First-principles data

Within r²SCAN+rVV10, the (100) facet of BiInTe (space group P2_1/m, monoclinic) is found to have an ionization potential of 5.03 eV.
The (01-15) facet of Y4GeS3 (space group R-3m, rhombohedral) was studied in r2SCAN meta-GGA, where its specific surface energy equals 0.90 J/m2.
Within r²SCAN+U, ferroelectric LiTaO3 (space group R3c) is found to have a formation energy of -3.04 eV per atom. Measurements on it find a formation enthalpy of -1419.2 kJ/mol (hexagonal, 298 K).
Within r2SCAN meta-GGA, Th6Mn23-type Zr6Fe23 (space group Fm-3m) is found to have a formation energy of -0.13 eV per atom.
BaCr2O4 (space group Pmmn, orthorhombic) was studied in HSE06 hybrid DFT, where its net spin moment equals 0.00 μB per atom.
Ga2AlTe3 (space group C2/m) was studied in r²SCAN+rVV10, where its D_calc equals 4.92 g cm⁻³, its formation energy ΔE_cp relative to the most competing phases equals 0 meV per atom and its cohesive energy E_c equals 3.32 eV per atom.
CoSeO4·5H2O (space group P-1, triclinic) was studied in HSE06 hybrid DFT, where its calculated VBM–CBM gap equals 4.38 eV.
PbY4N3 (space group P6_3/mmc, hexagonal) was studied in r2SCAN meta-GGA, where its D_calc equals 7.03 g cm⁻³, its formation energy ΔE_cp relative to the most competing phases equals 17 meV per atom, its cohesive energy E_c equals 5.83 eV per atom and its electronic DOS g(E_F) equals 0.16 per eV per atom.
Within HSE06 hybrid DFT, BiMn2O5 (space group Pbam) is found to have a calculated minimum direct energy gap of 2.92 eV, a D_calc of 7.14 g cm⁻³ and a formation energy ΔE_cp relative to the most competing phases of -61 meV per atom. Measurements on it find a band gap of 1.2 eV (approximate value) and a density of 7.121 g/cm³ (X-ray density).
TaV5C3 (space group C2/m, monoclinic) was studied in r2SCAN meta-GGA, where its V/N equals 11.6 Å³/atom.
Within r2SCAN meta-GGA, the (101) facet of CuHg2AlS4 (space group I-42m, tetragonal) is found to have a specific surface energy of 0.33 J/m2.
Ca2Fe7O11 (space group C2/m, monoclinic) was studied in r²SCAN+U, where its V/N equals 10.7 Å³/atom.